[HISS] orthorhombic Mn4GaAl in Cmmm: density of states within about 0.2 eV of the Fermi energy = 0.458 states/eV per atom
[PBEsol] (10-10) hexagonal HfPdSi surface in P-62m, 18.9 Å film: density of states within about 0.2 eV of the Fermi energy = 0.355 states/eV per atom
[WC] Fe4Al3, thin film exposing the (001) face, about 10 Å thick ({100} on the underlying cubic axes), with Si for the outermost Al: density of states within about 0.2 eV of the Fermi energy = 0.581 states/eV per atom, spin polarisation of the electronic states near the Fermi level = -22.46 %, maximum local spin moment = 2.061 μ_B
[rVV10] NbPt4Pd2, thin film exposing the (110) face, about 11 Å thick (on the ordered crystal's own axes): density of states within about 0.2 eV of the Fermi energy = 0.732 states/eV per atom
[rev-vdW-DF2] (0001) rhombohedral SrCa8Pd6 surface in R-3, 12.0 Å film: density of states within about 0.2 eV of the Fermi energy = 0.461 states/eV per atom
[PBEsol] orthorhombic Mn5Ge in Cmmm (remark: doubtful): density of states within about 0.2 eV of the Fermi energy = 1.103 states/eV per atom, spin polarisation of the electronic states near the Fermi level = 8.85 %, G_Hill = 91.22 GPa, Hill-averaged Young's modulus = 239.1 GPa, maximum local spin moment = 2.489 μ_B, ν_H = 0.311
[HSE06] Pt5Pd in P4/mmm: density of states within about 0.2 eV of the Fermi energy = 1.283 states/eV per atom
[MS-B86bl] W2ReS3Se3 in Cm, sheet, 1 layer: density of states within about 0.2 eV of the Fermi energy = 0.506 states/eV per atom
[HSE06] (010) orthorhombic HfNb3CN2 surface in Imm2, 11.1 Å film: density of states within about 0.2 eV of the Fermi energy = 0.350 states/eV per atom
[HSE06] (100) tetragonal PtCu2Al surface in I-4m2, 5.6 Å film (remark: doubtful): density of states within about 0.2 eV of the Fermi energy = 0.247 states/eV per atom
[PBEsol] (010) orthorhombic PdAu4Al surface in Amm2, 6.0 Å film (remark: doubtful): density of states within about 0.2 eV of the Fermi energy = 0.291 states/eV per atom
[PBEsol+SOC] tetragonal Sc5CoAg4 in P4/mmm: density of states within about 0.2 eV of the Fermi energy = 0.870 states/eV per atom, maximum local spin moment = 0.826 μ_B, maximum on-site orbital magnetic moment (absolute value) = 0.052 μ_B
[TASK] SrAuP in I-4m2, (100) surface, 8.6 Å film: density of states within about 0.2 eV of the Fermi energy = 0.158 states/eV per atom
[MS0] V2MoCr in Fm-3m, (110) surface, 6.3 Å film: density of states within about 0.2 eV of the Fermi energy = 1.242 states/eV per atom
[PBEsol] hexagonal Hf2CSi in P63/mmc: density of states within about 0.2 eV of the Fermi energy = 0.311 states/eV per atom, G_Hill = 115.6 GPa, Hill-averaged Young's modulus = 283.7 GPa, second-order elastic constant C11 = 303.7 GPa, second-order elastic constant C12 = 85.13 GPa, second-order elastic constant C13 = 118.0 GPa
[HSE12] BaPdP in I41md, (110) surface, 12.4 Å film: density of states within about 0.2 eV of the Fermi energy = 0.349 states/eV per atom
[PBEsol] Mg3Pd2Ag3 in P-62m: density of states within about 0.2 eV of the Fermi energy = 0.329 states/eV per atom, G_Hill = 32.99 GPa, Hill-averaged Young's modulus = 88.19 GPa, second-order elastic constant C11 = 145.7 GPa, second-order elastic constant C12 = 83.11 GPa, second-order elastic constant C13 = 67.19 GPa
[r2SCAN] PtPdSi2 in P21/m, (010) surface, 7.1 Å film: density of states within about 0.2 eV of the Fermi energy = 0.336 states/eV per atom
[PBEsol] (10-11) hexagonal WRh3 surface in P63/mmc, 15.9 Å film: density of states within about 0.2 eV of the Fermi energy = 0.896 states/eV per atom
[r2SCAN] Cr3Fe3GeAs2 in P-62m, (10-10) surface, 10.2 Å film: density of states within about 0.2 eV of the Fermi energy = 0.492 states/eV per atom, spin polarisation of the electronic states near the Fermi level = -14.66 %, maximum local spin moment = 3.457 μ_B
[PBEsol] monoclinic AuCu2In4 in C2/m: density of states within about 0.2 eV of the Fermi energy = 0.370 states/eV per atom, G_Hill = 27.33 GPa, Hill-averaged Young's modulus = 73.68 GPa, ν_H = 0.348, polycrystalline longitudinal sound velocity = 3.570 km s⁻¹, v_t (polycrystal) = 1.723 km s⁻¹
[PBEsol] (010) orthorhombic TiIrGe surface in Pnma, 7.9 Å film: density of states within about 0.2 eV of the Fermi energy = 0.579 states/eV per atom
[r2SCAN+SOC] (100) orthorhombic LaZrCu surface in Cmcm, 10.1 Å film: density of states within about 0.2 eV of the Fermi energy = 1.065 states/eV per atom
[TM] (110) orthorhombic MgGa surface in Cmcm, 11.0 Å film (remark: doubtful): density of states within about 0.2 eV of the Fermi energy = 0.277 states/eV per atom